Calculated properties

formula; system; method; remark; result
theta-alumina; Hf-vacancy pair (Hf_Al–v_Al), charge 0, spin 1, on the Al site with 4 O at a mean 1.77 Å and the Al site with 4 O at a mean 1.77 Å, about Cs symmetry, nucleus: Al with 4 O at 1.75 to 1.79 Å, 3.17 Å from the atom with the most spin, mean of 2 alike; PBEsol on HSE06 geometries; the ground state is unsure; "²⁷Al CQ 4.68 MHz; Voronoi spin population of the atom -0.001 electrons"
amorphous ternary oxide containing indium and zinc in a mole ratio of 1 to 3; "Zn atom (bonded to 5 O; 3.70 Å from the defect) at an O vacancy with one H 3.9 Å away (charge -1; as H on metal; the missing O was bonded to 1 In and 3 Zn; the metals nearest to the vacant site are Zn at 1.5 Å, Zn at 1.7 Å, Zn at 1.8 Å, Zn at 2.6 Å and Zn at 2.9 Å)"; HSE06 on r²SCAN geometries; "such values missed their lab check; a learned potential made the glass; metals trap two of the electrons, and in HSE06 such forms are almost never as stable as charge +1"; ⁶⁷Zn C_Q 18.2 MHz
clean (001) face of HfO2 in the monoclinic phase; intact adsorbed H2O2, surface coverage 0.95 nm⁻²; r²SCAN on r²SCAN+rVV10 geometries; "the surface is metastable, as it has a lower form; at best metastable, as a reacted form is lower; a bond of the surface opens"; change in vacuum level on adsorption (after minus before) -0.22 eV
reaction CH3OH* → CH3* + OH* on Ru(10-15) precovered with 1.2 dmbd per nm²; 1.69 nm² cell, dmbd: 2,3-dimethylbutadiene; r²SCAN+rVV10//rev-vdW-DF2; the same calculation in rev-vdW-DF2 missed its lab check on clean surfaces' barriers; "forward activation barrier from the adsorbed reactant 1.34 eV; reverse barrier height, Eb,rev, from products at infinite separation on the surface 2.99 eV; apparent activation energy relative to the gas-phase reactant 0.24 eV"